First-principles data

1. Ag2HgSnS4 (No. 121): r2SCAN+rVV10 modulus of elasticity in shear 12.5 GPa, elastic modulus 35.0 GPa, lateral contraction ratio ν 0.40, mass per unit volume 5.66 g/cm³, bulk modulus B 60.7 GPa, universal anisotropy factor AU 1.2; vs experiment: Ag2HgSnS4 (orthorhombic): density 5.774 g/cm³ (calculated from lattice parameters, X-ray)
2. Ca2AgTeO6 (No. 1): r²SCAN modulus of elasticity in shear 37.5 GPa, elastic modulus 100 GPa, lateral contraction ratio ν 0.34, mass per unit volume 5.16 g/cm³, bulk modulus B 91.5 GPa, universal anisotropy factor AU 1.4
3. La3As2S (Immm): r2SCAN+rVV10 modulus of elasticity in shear 45.3 GPa, elastic modulus 113 GPa, lateral contraction ratio ν 0.25, mass per unit volume 5.91 g/cm³, bulk modulus B 76.5 GPa, universal anisotropy factor AU 1.1
4. K2ZnGe2O6 (No. 20): r²SCAN modulus of elasticity in shear 23.3 GPa, elastic modulus 60.4 GPa, lateral contraction ratio ν 0.29, mass per unit volume 3.78 g/cm³, bulk modulus B 45.8 GPa, universal anisotropy factor AU 0.86
5. In2SeS2 (No. 164): r2SCAN+rVV10 modulus of elasticity in shear 21.9 GPa, elastic modulus 55.6 GPa, lateral contraction ratio ν 0.27, mass per unit volume 5.24 g/cm³, bulk modulus B 33.2 GPa, universal anisotropy factor AU 2.9
6. HfRuIrGa (No. 216): r²SCAN modulus of elasticity in shear 116 GPa, elastic modulus 299 GPa, lateral contraction ratio ν 0.29, mass per unit volume 14.7 g/cm³, bulk modulus B 232 GPa, universal anisotropy factor AU 0.01
7. La6InBi2Te3 (C2/m): r2SCAN+rVV10 modulus of elasticity in shear 27.9 GPa, elastic modulus 71.3 GPa, lateral contraction ratio ν 0.28, mass per unit volume 6.90 g/cm³, bulk modulus B 53.7 GPa, universal anisotropy factor AU 2.6
8. YIr2CuB (P4/mmm): r²SCAN modulus of elasticity in shear 61.9 GPa, elastic modulus 168 GPa, lateral contraction ratio ν 0.36, mass per unit volume 12.5 g/cm³, bulk modulus B 193 GPa, universal anisotropy factor AU 5.6
9. Ru2Rh3 (No. 12): r²SCAN modulus of elasticity in shear 189 GPa, elastic modulus 469 GPa, lateral contraction ratio ν 0.24, mass per unit volume 12.4 g/cm³, bulk modulus B 303 GPa, universal anisotropy factor AU 0.29
10. C18H30O24Zn3 (No. 5): r2SCAN+rVV10 modulus of elasticity in shear 16.8 GPa, elastic modulus 44.3 GPa, lateral contraction ratio ν 0.32, mass per unit volume 2.09 g/cm³, bulk modulus B 33.3 GPa, universal anisotropy factor AU 2.6
11. Y2SbAs (No. 194): r2SCAN+rVV10 modulus of elasticity in shear 48.1 GPa, elastic modulus 119 GPa, lateral contraction ratio ν 0.23, mass per unit volume 5.71 g/cm³, bulk modulus B 73.7 GPa, universal anisotropy factor AU 0.29
12. Sr2Ca4La (No. 156): r²SCAN modulus of elasticity in shear 9.1 GPa, elastic modulus 23.1 GPa, lateral contraction ratio ν 0.27, mass per unit volume 2.44 g/cm³, bulk modulus B 16.7 GPa, universal anisotropy factor AU 1.2
13. C7H5CuN4S (No. 14): r2SCAN+rVV10 modulus of elasticity in shear 6.5 GPa, elastic modulus 17.2 GPa, lateral contraction ratio ν 0.33, mass per unit volume 2.03 g/cm³, bulk modulus B 16.1 GPa, universal anisotropy factor AU 3.5
14. Mn2Co4GaSi (No. 166): r²SCAN modulus of elasticity in shear 119 GPa, elastic modulus 301 GPa, lateral contraction ratio ν 0.27, mass per unit volume 8.27 g/cm³, bulk modulus B 218 GPa, universal anisotropy factor AU 0.85
15. La4Co3RuSi4 (P-4m2): r²SCAN modulus of elasticity in shear 37.6 GPa, elastic modulus 91.6 GPa, lateral contraction ratio ν 0.22, mass per unit volume 6.38 g/cm³, bulk modulus B 43.0 GPa, universal anisotropy factor AU 2.9
16. La3PtGa5O14 (No. 150): r²SCAN modulus of elasticity in shear 45.5 GPa, elastic modulus 123 GPa, lateral contraction ratio ν 0.36, mass per unit volume 6.46 g/cm³, bulk modulus B 142 GPa, universal anisotropy factor AU 0.36
17. CuAuSn2 (P-3m1): r²SCAN modulus of elasticity in shear 33.1 GPa, elastic modulus 88.4 GPa, lateral contraction ratio ν 0.33, mass per unit volume 10 g/cm³, bulk modulus B 88.7 GPa, universal anisotropy factor AU 1.0
18. Ca2MgSbAs (Cmc21): r2SCAN+rVV10 modulus of elasticity in shear 28.2 GPa, elastic modulus 69.9 GPa, lateral contraction ratio ν 0.24, mass per unit volume 3.62 g/cm³, bulk modulus B 43.5 GPa, universal anisotropy factor AU 0.34
19. AgScSe2 (P-3m1): r²SCAN modulus of elasticity in shear 22.0 GPa, elastic modulus 59.5 GPa, lateral contraction ratio ν 0.36, mass per unit volume 5.92 g/cm³, bulk modulus B 68.6 GPa, universal anisotropy factor AU 1.2; vs experiment: AgScSe2 (orthorhombic, AgErSe2 type, P212121): density 5.33 g/cm³ (X-ray density)
20. HfIr2Pd (P4/mmm): r²SCAN modulus of elasticity in shear 143 GPa, elastic modulus 364 GPa, lateral contraction ratio ν 0.27, mass per unit volume 18 g/cm³, bulk modulus B 263 GPa, universal anisotropy factor AU 0.41
21. Y2Rh5P2 (P4/mmm): r²SCAN modulus of elasticity in shear 85.0 GPa, elastic modulus 216 GPa, lateral contraction ratio ν 0.27, mass per unit volume 8.68 g/cm³, bulk modulus B 158 GPa, universal anisotropy factor AU 0.11
22. HfMnRuRh (No. 216): r²SCAN modulus of elasticity in shear 87.7 GPa, elastic modulus 228 GPa, lateral contraction ratio ν 0.30, mass per unit volume 11.7 g/cm³, bulk modulus B 191 GPa, universal anisotropy factor AU 0.05
23. CsInBr3 (P-1): r2SCAN+rVV10 modulus of elasticity in shear 4.2 GPa, elastic modulus 11.1 GPa, lateral contraction ratio ν 0.32, mass per unit volume 3.94 g/cm³, bulk modulus B 8.9 GPa, universal anisotropy factor AU 2.1
24. La3Pd2PtSn3 (No. 189): r²SCAN modulus of elasticity in shear 44.1 GPa, elastic modulus 114 GPa, lateral contraction ratio ν 0.29, mass per unit volume 9.08 g/cm³, bulk modulus B 91.8 GPa, universal anisotropy factor AU 0.09
25. Co2Pt3Cu (No. 123): r²SCAN modulus of elasticity in shear 94.3 GPa, elastic modulus 249 GPa, lateral contraction ratio ν 0.32, mass per unit volume 15.9 g/cm³, bulk modulus B 226 GPa, universal anisotropy factor AU 0.84
26. ZrTiTe4 (No. 10): r2SCAN+rVV10 modulus of elasticity in shear 20.0 GPa, elastic modulus 48.8 GPa, lateral contraction ratio ν 0.22, mass per unit volume 6.18 g/cm³, bulk modulus B 26.6 GPa, universal anisotropy factor AU 1.1
27. Ag2Au4In3 (No. 12): r²SCAN modulus of elasticity in shear 18.5 GPa, elastic modulus 51.8 GPa, lateral contraction ratio ν 0.40, mass per unit volume 12.4 g/cm³, bulk modulus B 83.0 GPa, universal anisotropy factor AU 4.0
28. calcite-type FeBO3: r2SCAN+U modulus of elasticity in shear 104 GPa, elastic modulus 264 GPa, lateral contraction ratio ν 0.28, mass per unit volume 4.23 g/cm³, bulk modulus B 189 GPa, universal anisotropy factor AU 0.53; vs experiment: shear modulus 115.1 GPa (trigonal, 298 K, Hill average of single-crystal stiffnesses, Brillouin scattering), Poisson's ratio 0.28 (trigonal, 298 K, Hill average from measured single-crystal stiffnesses, Brillouin scattering), density 4.28 g/cm³ (trigonal, 298 K, X-ray density), bulk modulus 223.5 GPa (trigonal, 298 K, adiabatic, Hill average of single-crystal stiffnesses, Brillouin scattering)
29. Sr5Ga4 (No. 12): r²SCAN modulus of elasticity in shear 14.9 GPa, elastic modulus 37.5 GPa, lateral contraction ratio ν 0.26, mass per unit volume 4.05 g/cm³, bulk modulus B 23.0 GPa, universal anisotropy factor AU 2.8
30. Zr5MoRh4 (No. 123): r²SCAN modulus of elasticity in shear 44.0 GPa, elastic modulus 122 GPa, lateral contraction ratio ν 0.38, mass per unit volume 8.98 g/cm³, bulk modulus B 170 GPa, universal anisotropy factor AU 0.44
31. Nb2IrAu (No. 123): r²SCAN modulus of elasticity in shear 94.5 GPa, elastic modulus 248 GPa, lateral contraction ratio ν 0.31, mass per unit volume 14.4 g/cm³, bulk modulus B 223 GPa, universal anisotropy factor AU 1.0
32. Ba6Sb2PN (No. 14): r2SCAN+rVV10 modulus of elasticity in shear 14.5 GPa, elastic modulus 38.2 GPa, lateral contraction ratio ν 0.31, mass per unit volume 4.92 g/cm³, bulk modulus B 34.1 GPa, universal anisotropy factor AU 0.57